DFT results

Formula  Space group  Case  Theory  Remark  Result
vapor-phase conversion of Hf(CH$_3$)$_2$Cl$_2$ and Al(CH$_3$)$_3$ into Hf(CH$_3$)$_3$Cl and Al(CH$_3$)$_2$Cl by exchange of ligands  -  -  collision-limit rate theory on ωB97M-V//ωB97X-D3(BJ)  not checked against measurements; no saddle was found, and the real rate may be far lower; a second search found a slower path, over a saddle  upper limit to log₁₀ k at 100 °C (high-pressure limit, k in cm³ molecule⁻¹ s⁻¹) -13.4; upper limit to log₁₀ k at 200 °C (high-pressure limit, k in cm³ molecule⁻¹ s⁻¹) -12.4; upper limit to log₁₀ k at 300 °C (high-pressure limit, k in cm³ molecule⁻¹ s⁻¹) -11.7; upper limit to log₁₀ k at 400 °C (high-pressure limit, k in cm³ molecule⁻¹ s⁻¹) -11.2
Ti2CN  I41/amd  V migration by the interstitial mechanism, an ordered alloy  r²SCAN  not checked against measurements  diffusion barrier along [100] 0.66 eV; 3D migration barrier 1.01 eV; formation energy of the highest transition state for V migration, referenced to bulk V 8.09 eV
H interstitial near the SiO$_2$/GaN(1$\bar{1}$00) interface  -  z = 2.9 Å into a-SiO$_2$ (z = 0 at interface 2), nearest bonded atoms 1 O at q = +1 and 2 Ga at q = -1  HSE  one site in one model; its depth differs with its charge; this method missed its lab check  effective correlation energy U for defect charge q = 0 -2.54 eV
Re_1 on Ir(111)  -  -  r2SCAN+rVV10  this method missed its lab check on barriers  adatom migration barrier for hopping in the most favorable direction 0.641 eV
rhodium aluminide  #221  copper substitutional on aluminum, chemical potentials bounded by the elemental phases or spontaneous vacancy formation, competing compounds not considered  optB86b-vdW on r2SCAN geometries  not checked against measurements  heat of solution of bulk copper at the Rh-rich limit -0.71 eV; heat of solution of bulk copper at the Al-rich limit 1.02 eV
monoclinic hafnium oxide  -  silicon substitutional on hafnium complexed with a tungsten substitutional on hafnium, charge +1, spin 1/2, about C1 symmetry, nucleus: O with 1 W at 1.91 Å and 2 Hf at 2.23 to 2.28 Å, 1.91 Å from the atom with the most spin  PBEsol on HSE06 geometries  -  isotropic hyperfine parameter a for ¹⁷O 2.05 MHz; ¹⁷O anisotropic HFCC A$_{aniso}$ (A∥ = A$_{iso}$ + 2A_aniso) -4.88 MHz; eQV_zz/h at the ¹⁷O nucleus 1.93 MHz; spin-up minus spin-down electron count in the atom's Voronoi cell 0.029 electrons
tantalum nitride  #189  ε-phase, shear system (01$\bar{1}$0)[2$\bar{1}$$\bar{1}$0], fully relaxed except for the applied shear stress  r²SCAN  -  shear force per unit deformed area at 1.4% shear strain 2.41 GPa; shear force per unit deformed area at 3.5% shear strain 6.01 GPa; shear force per unit deformed area at 7% shear strain 11.9 GPa; shear force per unit deformed area at 10.5% shear strain 17.6 GPa; shear force per unit deformed area at 14% shear strain 22.8 GPa; shear force per unit deformed area at 17.5% shear strain 27.7 GPa
HCOOH(ads) → CHOH(ads) + O(ads) on Mo(321) at a PhEt precoverage of 1.2 nm⁻²  -  1.67 nm² cell, PhEt: ethylbenzene  r2SCAN+rVV10//rev-vdW-DF2  the same calculation in rev-vdW-DF2 missed its lab check on clean surfaces' barriers  forward barrier E$_a$,fwd, referenced to the adsorbed reactant 0.53 eV; activation barrier for the back reaction starting from separately adsorbed products 1.71 eV
HZO  #7  manganese substitutional on hafnium, polar orthorhombic phase, Hf and Zr in alternate (001) planes, charge +1, spin 2, about C1 symmetry, nucleus: Hf with 7 O at 2.02 to 2.35 Å, 3.32 Å from the atom with the most spin  PBEsol on HSE06 geometries  hardly checked against measurements for such a metal; a state with opposed spins is lower; the ground state is unsure; the isotropic part lacks core polarization  A$_{iso}$(¹⁷⁷Hf) 3.02 MHz; ¹⁷⁷Hf anisotropic hyperfine parameter b (A∥ = a + 2b) 0.31 MHz
abstraction reaction Ni(TMEDA)Cl$_2$ + NH$_2$ -> Ni(CH$_3$N(CH$_3$)CH$_2$CHN(CH$_3$)CH$_3$)Cl$_2$ + NH$_3$ (gas phase)  -  tmeda: tetramethylethylenediamine  ωB97M-V//ωB97X-D3(BJ)  this method missed its lab check on activation energies; spin-contaminated  Δ‡H at 298 K (doublet PES, referenced to separated reactants) 104.8 kJ/mol
hexagonal germanium dioxide  -  hafnium substitutional on germanium complexed with a nitrogen substitutional on oxygen, global-minimum configuration found for each charge state  DD-r2SCAN  the pair may not be bound; not checked against measurements  E(+/0) - E$_{VBM}$ 3.53 eV; pressure dependence of the (+1/0) level above E$_V$, d(E$_T$ − E$_V$)/dP 41 meV/GPa; pressure derivative of the (+1/0) level depth below the conduction-band minimum 6 meV/GPa
reactant complex (RC) of the protolysis In(CH$_3$)$_2$F(g) + HF(g) → In(CH$_3$)F$_2$(g) + CH$_4$(g)  -  calculated as a singlet  PW6B95-D3(BJ)//ωB97X-D3(BJ)  not checked against measurements  enthalpy at 298 K with respect to the infinitely separated reactants -65.5 kJ/mol
wurtzite GaN with Mg on 16.7% of the cation sites and Hf on 16.7% of the cation sites  -  (0001) film at 0% biaxial strain, one quasi-random Ga32Mg8Hf8N48 cell, uniform polarization reversal through the layered hexagonal structure  DFT-LDA  the same calculation in r2SCAN+rVV10 missed its lab check; real films switch at far lower fields  E$_c$ (intrinsic, max. path slope, forward) 27.3 MV/cm; intrinsic switching field from the maximum slope of the energy path, backward 27.7 MV/cm
H-terminated InN(000$\bar{1}$) apart from the reaction site  -  reaction C2H5* + H* → C2H6(g) (recombinative desorption) at two neighbouring top atoms (N-C2H5 and N-H), H adatoms at 0.75 per surface atom, 1.30 nm² cell  r2SCAN+rVV10  this method missed its lab check on barriers; a spin crossing wasn't calculated; its electronic state is in doubt  forward reaction barrier, E$_a$,fwd 3.76 eV; activation energy of the reverse reaction starting from the adsorbed products 0.25 eV
LiF(100)  -  ligand transfer F* + Si(CH3)4 → CH3* + SiF(CH3)3, which hands CH3 to a top Li atom (originally bonded to 5 F), 1.18 nm² cell  HSE06-D3(BJ)//r2SCAN+rVV10  r2SCAN+rVV10 missed its lab check on barriers; a lower path may exist  intrinsic activation energy (relative to the adsorbed reactant) 2.94 eV; energy of the transition state relative to the isolated reactants 2.42 eV; E$_a$,rev (from the adsorbed products) 0.03 eV
2H-MoS2  P63/mmc  F on S's site next to interstitial H, 2H polytype, at the measured lattice, charge -1, Cs symmetry  r²SCAN  -  ⟨d(H–Mo)⟩ over 2 Mo neighbors of the defect H 1.841 Å; d(F–H) at the defect 1.867 Å; net integrated spin magnetization 1 μ_B
O-vacancy defect near the interface of an amorphous La$_2$O$_3$ film on amorphous HfO$_2$  -  3-coordinated site (all Hf) in amorphous HfO$_2$, 4.1 Å away from interface 2  HSE  one site in one model  net spin moment, q = -2 0.00 μ_B; nearest Hf–Hf spacing across the vacancy for q = -2 3.14 Å
InAlP$_2$  #115  copper substitutional on aluminum, dopant-favourable growth limit, (Δμ_Cu, Δμ_Al) = (-0.08, -1.28) eV with respect to the elements  r2SCAN with HSE06 band edges  the defect may not keep this charge in a larger cell; an unsure finite-size correction; not checked against measurements  formation energy (charge +4, Fermi level at VBM) 2.63 eV
diamond(111) fully terminated by H, one H per top-layer C atom  -  ordered monolayer of the alkyne C14H26 (C-H* + R-C≡CH → C-CH=CHR*, R = dodecyl), 4.56 molecules/nm², 1 per cell  r2SCAN+rVV10 on rev-vdW-DF2 geometries  not checked against measurements  reaction energy per molecule relative to the uncoated surface and gas-phase molecules (negative = favorable) -2.28 eV
bare Cu(100) slab  -  C atom (bonded to H, 2 C and Ru; one of 4 alike) of intact adsorbed Ru(EtCp)2, θ = 0.99 nm⁻²  r2SCAN ΔSCF on r2SCAN+rVV10 geometries  not checked against measurements; partly dissociated, with a bond stretched by over 18%  initial-state part of the C 1s shift (relative to C bonded to H, 2 C and Ru in gaseous Ru(EtCp)2, a mean over 4 such atoms, after adding the adsorbate-free surface's work function) 1.76 eV
polar orthorhombic (Pca21) Hf0.5Zr0.5O2  -  (101) film at +3% biaxial strain, one quasi-random Hf16Zr16O64 cell, lowest unconstrained path found for polarization reversal in 32 formula units  DFT-LDA  not checked against measurements; the path passes a structure below both polar states; its saddle is one of uniform reversal  activation barrier for ferroelectric switching 10.6 meV per formula unit
bilayer of GaSe-type In2SSe (S-In-In-Se from the bottom) midway between AbbA BaaB and AbbA CbbC stacking  -  stacking sequence read from the bottom up, capital letters denote anions  r2SCAN+rVV10  not checked against measurements  energy relative to AbbA BaaB stacking 19.34 meV per unit cell; interlayer spacing d (between the facing atomic planes) 3.210 Å; change in electrostatic potential from the bottom vacuum to the top vacuum 328.9 mV
(101) face of alpha-cristobalite SiO$_2$ carrying 4.9 hydroxyls per square nanometre as single silanols  -  C atom (in C5H14OSbSiTe; bonded to 3 H and Si; one of 3 alike) of the adsorbed product of the step O-Sb(OEt)2* + Te(SiMe3)2 → O-Sb(OEt)(Te(SiMe3))* + SiMe3(OEt) (earlier: Sb(OEt)3 binds at O-H and loses OEt as EtOH), θ = 0.61 nm⁻²  r2SCAN on r2SCAN+rVV10 geometries  the product may have lower forms  ground-state Bader charge of C -0.69 e; spread of the C 1s initial-state shifts across like atoms (highest minus lowest) 0.06 eV
gas-phase reaction MoH2Cp2 + Si(OCH3)(OSiH3)3 → MoH(OSi(OSiH3)3)Cp2 + CH4  -  second reactant: a molecular model of a methoxy group; surface modeled: silica  ωB97M-V//ωB97X-D3(BJ)  -  transmission coefficient κ (Eckart tunneling, highest TS, 100 °C) 2.6; transmission coefficient κ (Eckart tunneling, highest TS, 200 °C) 1.7; transmission coefficient κ (Eckart tunneling, highest TS, 300 °C) 1.4; transmission coefficient κ (Eckart tunneling, highest TS, 400 °C) 1.3